First-principles data

Zr2Si [I4/mcm] by optB86b-vdW => density of electronic states g(E) within roughly 0.4 eV on either side of the Fermi level 0.614 states/eV per atom
TaSn3S8 [P2/m], Cl substituting for S (site 1 of 4), 1 in 16 by HSE12s => density of electronic states g(E) within roughly 0.4 eV on either side of the Fermi level 0.256 states/eV per atom